## Hf10Ga3Sb3 (P-62m)
r2SCAN results
energy of formation: -0.55 eV per atom

## ZnIn$_{2}$SiN$_{4}$ (I$\bar{4}$2m)
r2SCAN results
energy of formation: -0.47 eV per atom

## ScHfCN (R3m)
r2SCAN results
energy of formation: -1.53 eV per atom

## Hf$_{2}$InGa$_{2}$ (P4/mbm)
r2SCAN results
energy of formation: -0.41 eV per atom

## BaPdTl (Pbcm)
r2SCAN results
energy of formation: -0.53 eV per atom

## Bi$_{24}$NbSb$_{7}$Se$_{48}$ (P1)
r2SCAN+rVV10 results
energy of formation: -0.38 eV per atom

## Rb$_{3}$Au$_{3}$Sb$_{2}$ (R$\bar{3}$m)
r2SCAN+rVV10 results
energy of formation: -0.51 eV per atom

## Sc$_{2}$Zn$_{3}$Ge (Pmc2$_{1}$)
r2SCAN results
energy of formation: -0.54 eV per atom

## CoScTe (F$\bar{4}$3m)
r2SCAN+rVV10 results
energy of formation: -0.79 eV per atom

## Sc$_{3}$NiSi$_{2}$ (Pnma)
r2SCAN results
energy of formation: -0.80 eV per atom

## Mg2PtSi (P63/mmc)
r2SCAN results
energy of formation: -0.66 eV per atom

## V6Cr3Mn (P21/m), no spin
r2SCAN results
energy of formation: 0.00 eV per atom